At the transition-state theory on r²SCAN+rVV10 level, the reaction Hf(MeCp)2Me(OMe) → Hf(MeCp)2(OMe)* + Me* (Hf(MeCp)2Me(OMe) = methoxo(methyl)bis(methylcyclopentadienyl)hafnium) at a full inhibitor layer of 3-hexyne (bound by hexyne → C6H9* + ½ H2; 3.4 per nm²) on bare W(110) (1.48 nm² cell, gas at 10 Pa) (remark: not checked against measurements; with estimated vibrations) shows a log10 A (s⁻¹), reaction from the adsorbed state, 250 °C of 9.7 and a log10 of the rate constant from the adsorbed state in s⁻¹ at 250 °C of -18.2.